Simulation summary

## PbZrO3 (space group Pbam), interstitial Li
HSE06 results
remark: the carriers may be the host's own; a lower state may be missing; a further charge may be stable; this method missed its lab check
only stable charge state q: 1 e

## ordered Ga0.875Al0.125As (space group F-43m, no. 216), Er incorporated on the Ga sublattice, site 24g of an ordered alloy, 4 As neighbours, ⟨d⟩ = 2.46 Å
DD-RSH-CAM results
only stable charge state q: 0.00 e

## Al8SbAs7 (space group F-43m), Bi on Sb's site, an ordered alloy
DD-RSH-CAM results
remark: a further charge may be stable
only stable charge state q: 0.00 e

## wurtzite CdSe (space group P63mc), Be on Cd's site
r2SCAN+rVV10 with HSE06 band edges results
only stable charge state q: 0.00 e

## luzonite-type Ga0.75Al0.25As, P incorporated on the As sublattice, ordered alloy
r2SCAN with HSE06 band edges results
only stable charge state q: 0.00 e

## rhombohedral bismuth selenide (space group R-3m, no. 166), Cr incorporated on the Bi sublattice
r2SCAN+rVV10 with HSE06 band edges results
remark: a further charge may be stable; this method missed its lab check
only stable charge state q: 0.00 e

## ordered ZnSe0.25S0.75 (space group P-43m, no. 215), Co incorporated on the Zn sublattice, ordered alloy
DD-RSH-CAM results
remark: this method missed its lab check
only stable charge state q: 0.00 e

## ordered AlSb0.75As0.25 (space group P-43m, no. 215), Bi incorporated on the As sublattice, ordered alloy
HSE06 results
only stable charge state q: 0.00 e

## ordered Mg0.75Cd0.25Te (space group P-43m, no. 215), Ca incorporated on the Mg sublattice, ordered alloy
r2SCAN+rVV10 with HSE06 band edges results
only stable charge state q: 0.00 e

## zinc-blende AlP (space group F-43m), interstitial Ar
r2SCAN with HSE06 band edges results
remark: a lower state may be missing
only stable charge state q: 0.00 e

## ordered In0.25Al0.75P (space group P-43m, no. 215), Er incorporated on the Al sublattice, ordered alloy
HSE06 results
only stable charge state q: 0.00 e

## rock-salt lead sulfide, Ar interstitial
HSE06 results
remark: a lower state may be missing; this method missed its lab check
only stable charge state q: 0.00 e

## zinc-blende GaP (space group F-43m), Sc on Ga's site
DD-RSH-CAM results
only stable charge state q: 0.00 e

## BiSbTe3 (space group P2/m, no. 10), Rh incorporated on the Sb sublattice, ordered alloy
DD-RSH-CAM results
remark: this method missed its lab check
only stable charge state q: 0.00 e

## zinc-blende cadmium sulfide (space group F-43m, no. 216), Mn incorporated on the Cd sublattice
r2SCAN with HSE06 band edges results
remark: a further charge may be stable; this method missed its lab check
only stable charge state q: 0.00 e

## In3AlAs4 (space group P-43m), Er on Al's site, an ordered alloy
HSE06 results
only stable charge state q: 0.00 e

## ordered Ga0.75Al0.25P (space group P-43m, no. 215), K interstitial, ordered alloy
r2SCAN with HSE06 band edges results
remark: the carriers may be the host's own; a lower state may be missing; a further charge may be stable
only stable charge state q: 1 e